DFT results

We ran ωB97X-D3(BJ) on gaseous BMe2(dmp) (name: (3-dimethylaminopropyl)dimethylborane) and found that its Hirshfeld charge on B is 0.05 e, its sum of Hirshfeld atomic charges within each CH3 ligand is -0.15 e and its Hirshfeld charge on the 3-dimethylaminopropyl ligand is 0.24 e.